First-principles data

At the PBEsol on HSE06 geometries level, Cr substituting for Al (Cr_{Al}) in w-AlN (charge 0, spin 3/2, about Cs symmetry, nucleus: Al with 4 N at 1.88 to 1.90 Å, 3.03 Å from the atom with the most spin, mean of 2 alike) shows a quadrupole coupling constant CQ(²⁷Al) of 1.99 MHz and an atomic spin population (Voronoi partitioning) of 0.006 electrons.

According to PBEsol on HSE06 geometries, N substituting for O complexed with a vacant Al site (N_{O}–Va_{Al}) in θ-Al₂O₃ (C2/m, No. 12) (charge 0, spin 1, on the Al site with 4 O at a mean 1.77 Å and the O site with 3 Al at a mean 1.83 Å, about Cs symmetry, nucleus: Al with 4 O at 1.76 to 1.84 Å and 1 N at 2.30 Å, 2.3 Å from the atom with the most spin, mean of 2 alike) has a quadrupole coupling constant CQ(²⁷Al) of 6.29 MHz and an atomic spin population (Voronoi partitioning) of 0.015 electrons.